AuBiNi in F4̄3m, neutral bismuth vacancy defect, cell size N_atoms = 24 | r²SCAN | density of states N(E) averaged over approximately EF ± 0.4 eV: 0.624 states/eV per atom
TaPt6Al in P4/mmm, neutral Al-on-Pt antisite (next to 8 Pt and 4 Ta), 32-atom cell | AM05 | density of states N(E) averaged over approximately EF ± 0.4 eV: 0.468 states/eV per atom